Formula & Symmetry & Functional & Remark & Net magnetic moment [μB/atom] \\
\hline
Pt4Ge5 & P-4c2, #116 & DFT-r2SCAN & - & 0.00 \\
V5O6 & R-3, #148 & r²SCAN+U & - & 0.00 \\
CaCO3 & P2_1/c, #14 & DFT-r2SCAN & - & 0.00 \\
V5Ru2Pt3 & P4/mmm, #123 & DFT-r2SCAN & the magnetic order is undecided & 0.04 \\